HgCdO2 (C2/m, no. 12) was studied in r²SCAN, where its calculated smallest direct band-gap energy E_g,dir equals 0.96 eV and its calculated band gap including spin-orbit coupling equals 0.99 eV.